Formula, System, Method, Remark, Distance between Ir and the closest atom [Å]
interstitial Ir in amorphous GeS2, "charge -1, mean over cells' lowest sites", r2SCAN meta-GGA, this method missed its lab check; a learned potential made the glass; the guest binds to a flaw of the glass in some cells, 2.31
"an extra Ir atom in hydrogenated amorphous silicon, with 10% H", "charge 0, mean over cells' lowest sites", r2SCAN meta-GGA, this method missed its lab check; a learned potential made the glass; an electronic state is unsure, 2.29